First-principles data

ordered Na$_{3}$OBr$_{0.5}$I$_{0.5}$ (P4/mmm, #123) by PBE+D3(BJ) -> mean electron mass 0.29 m_e
HfSe$_{2}$ (hafnium(IV) selenide), two-dimensional (2D) nanosheet by r2SCAN -> mean electron mass 0.37 m_e
Al5P4As (I-4), -2% biaxial strain in the (001) plane by r2SCAN -> mean electron mass 0.32 m_e
MgZnGe2O6 (Cm) by PBE -> mean electron mass 0.29 m_e
Nb$_{2}$O$_{5}$ (diniobium pentoxide) (Cmmm, #65) by PBEsol (remark: doubtful) -> mean electron mass 0.38 m_e; vs experiment: Nb2O5 (phase not stated): electron mass 3 m_e (density-of-states)
lead tin bromide PbSnBr$_{4}$ (R$\bar{3}$m, #166) by r²SCAN+rVV10 -> mean electron mass 0.45 m_e
Pd$_{3}$P$_{2}$S$_{8}$ (palladium thiophosphate) (P$\bar{3}$m1, #164) by rev-vdW-DF2 -> mean electron mass 1.04 m_e
β-trisilicon tetranitride, biaxially strained by +1% in the (10$\bar{1}$0) plane by PW91 -> mean electron mass 0.49 m_e; vs experiment: Si3N4 (amorphous): electron mass 0.5 m_e (film, approximate value)